[rev-vdW-DF2] the reaction HCOOH* → CHOH* + O* on Ir(111) precovered with 1.9 (Cp) per nm², 1.61 nm² cell (remark: the layer has a lower arrangement that the search missed): O-C separation at the saddle point for the dissociating bond = 2.05 Å, absolute value of the transition-state imaginary frequency, frozen slab = 338 cm^-1, Q_ads^TS (Bader, net) = -0.64 e, ZPE correction to the forward barrier = -0.03 eV